First-principles data

Al2 Pt3 Ti3 in P6_3/mcm | DFT (r2SCAN) | lightness (L*) 79 | colour parameter a* 0.00 | CIE 1976 b* coordinate 1 | CIE 1976 a,b chroma 1